Computed values

With HSE, we obtain for rhombohedral Ba6SnNb4O18 (No. 166) an average volume per atom of 14.2 A^3/atom.
With r²SCAN, we obtain for orthorhombic ordered Ba0.75Ca0.25O (No. 38) a calculated density of 5.34 g/cc, an E_compound − E_competing phases of 103 meV/atom and an energy of cohesion of 5.22 eV per atom.